transition-state theory on HSE06-D3(BJ)//r2SCAN+rVV10 predicts that the reaction O-[C5H13O2Si]* + HfCl4 → O-HfCl3* + [C5H13O2Si]Cl at a full inhibitor layer of trimethoxy(propyl)silane (bound by Si(nPr)(OMe)3 + H* → SiC5H13O2* + CH4O; 2.8 per nm²) on amorphous SiO2 with 4.1 OH per nm² (1.45 nm² cell, gas at 10 Pa) (remark: not checked against measurements; one patch of a glass that a learned potential made; the slab has a lower form; with estimated vibrations) has a log10 of the rate constant of the reaction from the adsorbed state in s⁻¹ (250 °C) of -14.1. optB88-vdW//r2SCAN+rVV10 predicts that the reaction O-H* + Ru(EtCp)2 → O-Ru(EtCp)* + EtCpH (Ru(EtCp)2 = bis(ethylcyclopentadienyl)ruthenium) at a full inhibitor layer of bis(dimethylamino)dimethylsilane (bound by SiMe2(NMe2)2 + H* → SiC4H12N* + C2H7N; 2.0 per nm²), less one molecule per cell, on amorphous TiO2 with 4.1×10¹⁴ OH/cm² (1.46 nm² cell) (remark: not checked against measurements; one patch of a glass that a learned potential made) has a reaction energy (from the separated reactants to the adsorbed products) of -0.37 eV and a reaction energy (from the separated reactants to the separated products) of 1.28 eV. CCSD(T)//ωB97X-D3(BJ) predicts that gaseous Al(NH2)3 (name: triamidoaluminium) has a vertical ionization energy of 9.42 eV. transition-state theory on PBE0-D3(BJ) on r2SCAN+rVV10 geometries gives one triplet O2 molecule in amorphous phase of Al2SiO5 (remark: not checked against measurements; a learned potential made the glass; the search can miss sites where the gas takes an electron or reacts; uncertain by an order of magnitude or more; a real film may be far more permeable) a log10 of the permeability in mol/(m s Pa) (dilute gas, 25 °C, median over 5 cells) of -60.5, a log10 of the permeability in mol/(m s Pa) (dilute gas, 200 °C, median over 5 cells) of -43.9, a log10 of the permeability in mol/(m s Pa) (dilute gas, 400 °C, median over 5 cells) of -35.5 and a log10 of the permeability in mol/(m s Pa) (dilute gas, 900 °C, median over 5 cells) of -26.8. DFT (r2SCAN) predicts that an O atom (bonded to 3 In; 3.91 Å from the defect) at interstitial H (charge +1; as a hydroxyl; nearest metals Ga at 2.3 Å, Ga at 2.3 Å, Ga at 2.5 Å, Ga at 2.9 Å and In at 3.2 Å) in In-Ga-O in the amorphous phase (In:Ga at. ratio 1:1) (remark: not checked against measurements; a learned potential made the glass; without the cell's charged background, about 0.2 eV higher per unit of positive charge; with the core hole its sign may differ) has an initial-state O 1s binding-energy shift (relative to its element's mean in the defect-free film) of -0.37 eV and an initial-state O 1s binding-energy shift (relative to the same atom without the defect) of 0.25 eV. PBEsol on r2SCAN+rVV10 geometries predicts that a Pca2_1 ZrO2 (011) slab in vacuum (8 cation layers) (polar axis c, at -1.5% biaxial strain, with 1 × (OH⁻ added on the positive face and H⁺ added on the negative face) per 37 Å² cell) (remark: not checked against measurements; sensitive to the arrangement of H) has a vacuum level at the polarization's positive face minus that at its negative face of 0.75 eV. PBE0-D3(BJ) gives gaseous GeH3(NCO) a dipole moment of 2.98 D, a HOMO energy of -8.40 eV, a calculated HOMO-LUMO gap of 7.87 eV, a zero-point energy of 96.8 kJ/mol, a standard entropy at 298 K of 318 J/(mol K) and a harmonic wavenumber of the strongest infrared band of 2374 cm-1. r2SCAN with semicore states predicts that an In atom (bonded to 5 O at 2.02 to 2.54 Å) in amorphous In-Ga-Zn oxide (In:Ga:Zn = 3:2:1) (defect-free, quenched sample 2) (remark: such values missed their lab check, which had only other elements; a learned potential made the glass) has a quadrupole coupling C_Q of ¹¹⁵In of 250 MHz. transition-state theory on rev-vdW-DF2//r2SCAN+rVV10 (no better than guessing on published processes) predicts that the initial uptake of bis(cyclopentadienyl)cobalt after the inhibitor bis(dimethylamino)dimethylsilane (100 Pa; a full layer wherever it stays) on bare Cu(111) versus methylated amorphous SiO2 (a model of SiOCH), with 2.8 Si-CH3 and 1.4 OH per nm² (precursor at 10 Pa) (remark: this method missed its lab check on sticking probabilities; first steps on ideal surfaces, not a film's selectivity; one patch of a glass that a learned potential made; the slab may have a lower form; this approach missed its lab check on selectivity; uptake on Cu(111) may be too high; uptake on SiOCH is rough) has a log10 of the uptake rate on Cu(111) over that on SiOCH (150 °C) of 14.7, a log10 of the uptake rate on Cu(111) over that on SiOCH (250 °C) of 11.6 and a log10 of the uptake rate on Cu(111) over that on SiOCH (350 °C) of 9.6. DFT (r2SCAN) predicts that a Ga atom (neighbours O at 1.83, 1.90, 2.00 and 2.03 Å; nearest metal Ga at 2.74 Å; 1.71 Å from the defect) at an O vacancy (charge +1; the missing O was bonded to 3 Ga; nearest metals Ga at 1.7 Å, Ga at 1.7 Å, Ga at 1.8 Å, Ga at 3.7 Å and Ga at 3.7 Å) in Ga2O3 (amorphous) (remark: not checked against measurements; a learned potential made the glass; this method's Ga and In couplings were 30 to 70% too small in two measured radicals; the isotropic part lacks core polarization; this form is never the stable one in HSE06) has an isotropic ⁶⁹Ga hyperfine coupling of 1115 MHz, a principal ⁶⁹Ga hyperfine value (smallest in size) of 1074 MHz, a principal ⁶⁹Ga hyperfine value (middle in size) of 1076 MHz and a principal ⁶⁹Ga hyperfine value (largest in size) of 1194 MHz. scalar-relativistic MP2 gives the isolated neutral Mo–I diatomic system (lowest electronic state found, head-on collision, by centre-of-mass energy) (remark: not checked against measurements) a distance of closest approach (at 1 eV) of 2.028 Å, a distance of closest approach (at 3 eV) of 1.944 Å, a distance of closest approach (at 10 eV) of 1.770 Å, a distance of closest approach (at 30 eV) of 1.540 Å, a distance of closest approach (at 100 eV) of 1.245 Å and a distance of closest approach (at 300 eV) of 0.971 Å. DFT-PBEsol gives a step running parallel to [010] on Al-terminated (100) terraces of AlRu (space group Pm-3m) (unreconstructed, one layer high, from the vicinal (401) surface with terraces 11.9 Å wide, second lowest-energy edge termination in PBEsol at midway chemical potentials, whose least coordinated atom is Al with 8 neighbours, with 0.5 fewer Al atoms per period than the crystal and its terraces would have, mean over the Al atoms with 9 neighbours within 3.09 Å) an outward displacement from the bulk site (normal to the vicinal surface) of -0.17 Å and a mean change in its bond lengths from the bulk of -2.5 %. DFT-PBEsol predicts that Be2Zr (space group P6/mmm) (r2SCAN structure) (remark: the lattice has imaginary phonons at 295 K in one or more functionals) has a product ρλ of resistivity and mean free path (constant mean free path, along a) of 12.8 ×10⁻¹⁶ Ω m², a product ρλ of resistivity and mean free path (constant mean free path, along c) of 6.76 ×10⁻¹⁶ Ω m² and a product ρλ of resistivity and mean free path (constant mean free path, from the conductivity's mean over directions) of 9.88 ×10⁻¹⁶ Ω m². hybrid DFT (HSE06) predicts that the O interstitial next to a Cl-on-C substitution (O_i–Cl_C) in 4H-SiC (space group P63mc) (in its lowest form at each charge) (remark: it may have changed its form; not checked against measurements) has a transition level above the valence band top at -2% biaxial strain in the (001) plane (+1/0) of 2.582 eV, a transition level above the valence band top at +2% biaxial strain in the (001) plane (+1/0) of 2.473 eV and a transition level above the valence band top at -1% strain under uniaxial stress along [100] in the most favourable orientation (+1/0) of 2.577 eV. detailed balance with unit sticking on r2SCAN+rVV10//rev-vdW-DF2 predicts that CH3CH(CH3)OH adsorbed on Al-terminated γ-TiAl(110) (remark: the same calculation in rev-vdW-DF2 missed its lab check on binding energies; the slab's lower magnetic state isn't used) has a log10 of the desorption rate constant in s⁻¹ (200 °C) of 7.3, a log10 of the desorption rate constant in s⁻¹ (300 °C) of 8.8 and a log10 of the desorption rate constant in s⁻¹ (400 °C) of 9.9. ωB97M-V//ωB97X-D3(BJ) gives the gas-phase reaction HfCpCl3 + Si(OSiH3)3 → HfCpCl2 + SiCl(OSiH3)3 (second reactant: a molecular model of an E′ centre, which is a threefold Si with an unpaired electron; surface modeled: silica) (remark: not checked against measurements; strong spin-orbit coupling is left out) an activation enthalpy at 298 K (from separated reactants, doublet path) of -1.3 kJ/mol. hybrid DFT (HSE06) predicts that Ga7Pt3 (space group Im-3m) (r2SCAN structure) has a ballistic conductance per area (across the (001) plane) of 0.446 ×10¹⁵ S/m², a ballistic conductance per area (across the (110) plane) of 0.413 ×10¹⁵ S/m² and a ballistic conductance per area (across the (111) plane) of 0.419 ×10¹⁵ S/m². LAK on r2SCAN geometries gives an O atom (bonded to 2 In and 1 Zn; to 3 In without the defect; 3.84 Å from the defect) at interstitial H (charge +1; as a hydroxyl; nearest metals Zn at 2.3 Å, Zn at 2.4 Å, In at 2.6 Å, In at 2.6 Å and In at 2.8 Å) in amorphous multicomponent oxide with In, Ga and Zn cations in a mole ratio of 3:1:2 (remark: such values missed their lab check; a learned potential made the glass) a quadrupole coupling C_Q of ¹⁷O of 4.08 MHz. PBE0-D3(BJ)//ωB97X-D3(BJ) predicts that the gas-phase dissociative electron attachment e⁻ + Mo(NtBu)2F2 → Mo(NtBu)F2 + NtBu⁻ (remark: not checked against measurements; the double hybrid and the other functionals disagree) has a thermochemical threshold energy at 0 K of 4.22 eV. r2SCAN+rVV10 predicts that Sm-substituted polar orthorhombic ZrO2 with Sm on 6.25% of cation sites and 1.56% of the O sites vacant to compensate it (stress-free, one quasi-random Zr30Sm2O63 cell) has a volume per cation site of 34.40 Å³ and a mean polar displacement of the anions from their fluorite sites of 0.271 Å. hybrid DFT (HSE06) gives Ti on Si's site next to interstitial H in beta-Si3N4 (space group P63/m) (charge 0, spin 1/2, about Cs symmetry, nucleus: Ti with 5 N at 1.91 to 2.54 Å and 1 H at 2.32 Å, part of the defect and with the most spin) (remark: transition-metal guests' couplings missed their lab check; much of the isotropic part may be the PAW potential's error; the orbital term is left out, and may be large) an isotropic ⁴⁷Ti hyperfine coupling a of 40.4 MHz. CCSD(T)//ωB97X-D3(BJ) gives the gas-phase dissociative ionization e⁻ + Al(dmae) → Al⁺ + dmae + 2 e⁻ (dmae: 2-dimethylaminoethoxo) (remark: not checked against measurements) a thermochemical threshold energy at 0 K of 11.36 eV. r2SCAN ΔSCF predicts that Sn on a lattice site next to N on a lattice site (SnGe–NGe) in diamond-cubic Ge (space group Fd-3m) (at the measured lattice, charge +1, atom: Ge with 1 N at 2.09 Å and 3 Ge at 2.49 to 2.52 Å, 2.1 Å from the defect) (remark: such values missed their lab check; one k-point can split like atoms by about 0.3 eV) has an initial-state part of the Ge 2p shift (relative to the perfect crystal) of 0.76 eV. rev-vdW-DF2//r2SCAN+rVV10 predicts that EtOH adsorbed on amorphous Si2N2O with 1.7 NH2, 3.4 OH and 3.4 NH per nm² (coverage 0.85 per nm², intact) (remark: not checked against measurements; one small patch, and a learned potential made the glass; the surface is metastable, as it has a lower form) has an adsorption energy (negative if bound) of -0.91 eV. harmonic transition-state theory on RPBE//rev-vdW-DF2 predicts that the reaction MoH* → Mo* + H* on Mo/N-terminated β-Mo2N(001) has a log10 of the forward rate constant in s⁻¹ (200 °C) of 9.3, a log10 of the forward rate constant in s⁻¹ (300 °C) of 10.1, a log10 of the forward rate constant in s⁻¹ (400 °C) of 10.6 and a log10 of the backward rate constant in s⁻¹ (300 °C, per site at unit coverages) of 11.5. rev-vdW-DF2//r2SCAN+rVV10 predicts that the etch step *Hf + *OH + HF(g) + HF(g) → *Hf-F + HF(g) + H2O(g) (HF turning OH into H2O, with a second HF as the proton's relay) on aminated monoclinic-phase HfO2(001) whose surface holds 3.8 bridging NH2 and 3.8 bridging OH per nm² (1.06 nm² cell) (remark: not checked against measurements; other bonds change too; the surface is metastable, as it has a lower form) has a reaction energy (from the separated reactants to the separated products) of -0.28 eV, a reaction energy (from the separated reactants to the adsorbed products, before desorption) of -1.97 eV and a desorption energy of both gaseous products of 1.68 eV. binary-encounter-Bethe (BEB) theory on Hartree-Fock orbitals with an ωB97M-V threshold gives gaseous TiCl3(OSiH3) (name: trichloro(siloxo)titanium) (remark: not checked against measurements; Hartree-Fock's electronic state may differ from DFT's) a peak total electron-impact ionization cross section of 16.6 Å² and an electron energy at the peak of the ionization cross section of 75 eV. DFT (r2SCAN) gives (Sr, Zr)-codoped w-AlN with Sr on 25% and Zr on 25% of cation sites (stress-free, one quasi-random Al24Sr12Zr12N48 cell, single domain) (remark: not checked against measurements) an elastic constant C11 of 203 GPa, an elastic constant C12 of 112 GPa, an elastic constant C13 of 95 GPa, an elastic constant C33 of 140 GPa and an elastic constant C44 of 63 GPa. rev-vdW-DF2 predicts that the reaction Mo((CH3)3CN)2(N(CH3)2)* → Mo((CH3)3CN)2* + N(CH3)2* on Mo(321) (remark: this method missed its lab check) has an activation barrier from the adsorbed reactant of 0.59 eV. ωB97M-V/SMD//B3LYP-D4 gives the third transition state in the aqueous cleavage of the Ga-As bond of GaCl2(H2O)-AsH2 (a cluster model of GaAs) by HBr (3 further explicit waters, etchant at 1 mol/L, its parts already together, a path on which the metal first binds the new group; at this point: Ga-As breaks) a Ga-As Wiberg bond order (bond to the leaving group) of 0.34, an intrinsic atomic orbital charge on the central Ga of 0.73 e and an intrinsic atomic orbital charge on the leaving As of 0.24 e. r2SCAN on r2SCAN+rVV10 geometries predicts that reacted Si2H6 (split into SiH3 (on Si) and H4OSi (with OH from the slab, with no bond to the surface)) on (OH + H)/Si(100)-(2×1) (one pair per dimer, all OH on one side of the row) (coverage 0.85 per nm²) (remark: other products may be lower) has a shift of the vacuum level by the adsorbate (relative to the adsorbate-free surface) of 0.14 eV. rev-vdW-DF2 gives gaseous Cu3(C5H4F3N2)3 (C5H4F3N2 has SMILES Cc1cc(C(F)(F)F)n[n-]1) (from the crystal with space group Cc, 2 formula units per primitive cell) a dipole moment of 6.43 D and a mean Cu-N bond length of 1.844 Å.